When Cd2MgTe3 (space group Cc) is calculated with r2SCAN, the density ρ is 5.04 g/cm³, the E_compound − E_competing phases is 1 meV atom⁻¹ and the cohesive energy per atom is 2.51 eV per atom. When Sc2Te (space group Pnma) is calculated with r2SCAN, the density ρ is 5.08 g/cm³, the E_compound − E_competing phases is -7 meV atom⁻¹, the cohesive energy per atom is 4.37 eV per atom and the electronic density of states at the Fermi level N(EF) is 0.80 per eV per atom. We ran r2SCAN on Sc6TeSe5 (space group C2/m) and found that its density ρ is 5.16 g/cm³, its E_compound − E_competing phases is 56 meV atom⁻¹, its cohesive energy per atom is 4.96 eV per atom and its electronic density of states at the Fermi level N(EF) is 0.57 per eV per atom. When Sc3Ni4Si4 (space group Immm) is calculated with r2SCAN, the density ρ is 5.16 g/cm³, the E_compound − E_competing phases is -1 meV atom⁻¹, the cohesive energy per atom is 5.34 eV per atom and the electronic density of states at the Fermi level N(EF) is 0.42 per eV per atom. We ran r2SCAN on Li4CoH5 (space group I4/m) and found that its density ρ is 2.06 g/cm³, its E_compound − E_competing phases is 28 meV atom⁻¹ and its cohesive energy per atom is 2.65 eV per atom. We ran r2SCAN on La7CrNb24O72 (space group P1) and found that its density ρ is 5.03 g/cm³, its E_compound − E_competing phases is 35 meV atom⁻¹ and its cohesive energy per atom is 6.81 eV per atom. We ran r2SCAN on CsCl-type yttrium antimonide (spin polarization neglected) and found that its density ρ is 6.37 g/cm³, its cohesive energy per atom is 4.28 eV per atom and its electronic density of states at the Fermi level N(EF) is 0.505 per eV per atom. Measurements on YSb (Fm-3m) find a cohesive energy of 911 kJ/mol (heats of formation). Measurements on YSb (cubic, Fm-3m) find a density of 5.97 g/cm³. We ran r2SCAN on Ag23NaS8F8 (space group P1) and found that its density ρ is 6.82 g/cm³, its E_compound − E_competing phases is 16 meV atom⁻¹ and its cohesive energy per atom is 3.07 eV per atom.